First-principles data

DFT-r2SCAN gives MgSnN2O8 in C2/m an average electron effective mass of 0.49 mₑ.